* SiC in P3m1, rhenium-for-silicon substitution (site 1 of 5), 1-in-20 replacement: DFT-PBEsol (remark: doubtful: the moment doesn't fit the electron count, so bands are partly filled on this k-mesh) net spin moment of the cell 0.752 μB, largest spin moment on one atom 0.528 μB
* Tl2Cu2HfSe4 (010) surface in C2/m, thickness t = 5.8 Å: DFT-PBEsol ionization energy 4.37 eV
* A15 V3Al, niobium-for-aluminum substitution, 25% Nb-doped: DFT (r2SCAN) density of states within about 0.4 eV of the Fermi level 1.199 states/eV per atom
* YSc2Cu, (110) film, about 8 Å thick (on the ordered crystal's own axes), with Li for the outermost Sc: hybrid DFT (HSE06) work function 2.99 eV
* ZnGa2S2TeSe in P1: DFT-PBEsol longitudinal speed of sound in a polycrystal 4.023 km/s, transverse speed of sound in a polycrystal 2.308 km/s, elastic Debye temperature 265.9 K
* MgLaCuZn (110) surface in F-43m, thickness t = 9.7 Å: vdW-DF work function 2.33 eV
* Ba4CaAl5Sn in P-6m2, neutral barium self-interstitial, 33-site supercell: DFT (r2SCAN) largest shift of a host atom 2.119 Å
* Pt4Ag (10-11) surface in R-3m, thickness t = 9.5 Å: DFT (r2SCAN) work function 5.31 eV
* Sc2NiIn2Sn4 (100) surface in Cmmm, thickness t = 6.3 Å: DFT (r2SCAN) surface energy 0.96 J/m²
* Zr6FeAs2 in P31m, silicon-for-arsenic substitution, 1-in-6 replacement: hybrid DFT (HSE06) density of states within about 0.4 eV of the Fermi level 0.688 states/eV per atom
* TaMoReS6 in Cm, sheet, 2-layer: rev-vdW-DF2 cleavage energy 0.38 J/m²
* Sc2Pd3Sn2 (11-20) surface in R3m, thickness t = 6.8 Å: r²SCAN+SOC density of states within about 0.2 eV of the Fermi level 0.548 states/eV per atom
* Zn2SnGeAs4 (100) surface in I-4, thickness t = 14.4 Å: DFT (r2SCAN) electron affinity 4.61 eV
* AgSn2Sb3 in Cc, gallium-for-tin substitution (site 2 of 2), 1-in-12 replacement: DFT (r2SCAN) density of states within about 0.4 eV of the Fermi level 0.190 states/eV per atom
* Sc2ZrTi3Nb2C8 in C2/m: PET-OMAD-S (machine-learned potential) bulk modulus 243 GPa
* ordered TaSi0.5Ge0.5 in Pmm2: MS-PBEl density of states within about 0.4 eV of the Fermi level 0.382 states/eV per atom
* TiSn3S2Se6 in Cm, sheet, 2-layer: r²SCAN+D3(BJ) (remark: doubtful) ionization energy 6.22 eV
* InSiTe3 in P-31m, Mo substituting for Te, 1 in 18: vdW-DF (remark: doubtful: the moment doesn't fit the electron count, so bands are partly filled on this k-mesh) net spin moment of the cell 2.233 μB, largest spin moment on one atom 1.840 μB
* Hg2MnTcF12 in C2/m: DFT (LDA) (remark: doubtful) magnetic moment 0.19 μB per atom
* LaYSbBi in R3m, arsenic-for-antimony substitution, 1-in-7 replacement: MACE-MPA-0 (machine-learned potential) substitution energy -0.49 eV
* V2Rh3 (110) surface in Immm, thickness t = 6.5 Å: DFT-PBEsol density of states within about 0.2 eV of the Fermi level 0.988 states/eV per atom
* WIr, (110) film, around 8 Å thick, {100} surface in the parent cubic setting, substitutional Ni on the outermost Ir sites: PBEsol+DMFT theoretical band gap 0.00 eV
* NiAs-type SnCu, gold-for-tin substitution, 1-in-16 replacement: WC density of states within about 0.4 eV of the Fermi level 0.331 states/eV per atom
* WCo2Pt in I-4m2, (100) surface, 5.5 Å film: hybrid DFT (HSE06) work function 4.61 eV